r²SCAN+SOC run on MgIn2Se2S2 (R-3m, no. 166) finished: valence-band spin splitting = 0.00 meV, linear-in-k valence-band spin-splitting parameter = 0.00 eV Å, spin-splitting energy ΔE (CB) = 0.00 meV, conduction-band spin-splitting coefficient α = 0.00 eV Å
r²SCAN+SOC run on trigonal rubidium hexafluorogermanate finished: valence-band spin splitting = 0.00 meV, linear-in-k valence-band spin-splitting parameter = 0.00 eV Å, spin-splitting energy ΔE (CB) = 0.00 meV, conduction-band spin-splitting coefficient α = 0.00 eV Å
r²SCAN+SOC run on Ba3GaAs3 (Pnma, no. 62) finished: valence-band spin splitting = 0.00 meV, linear-in-k valence-band spin-splitting parameter = 0.00 eV Å, spin-splitting energy ΔE (CB) = 0.00 meV, conduction-band spin-splitting coefficient α = 0.00 eV Å
r²SCAN+SOC run on orthorhombic magnesium germanium nitride (Pna2_1, no. 33) finished: valence-band spin splitting = 1 meV, spin-splitting energy ΔE (CB) = 0.00 meV